{"formula": "AgGa2SbTe2", "sg": "I-4m2", "xc": "DFT-HSE06", "computed VBM–CBM gap [eV]": 0.43}
{"formula": "BaNiLiGa", "sg": "R3m", "xc": "DFT (LDA)", "D(E) averaged from about 0.2 eV below to about 0.2 eV above EF [states/eV per atom]": 0.795, "average electron speed at the Fermi level [10⁵ m/s]": 2.925}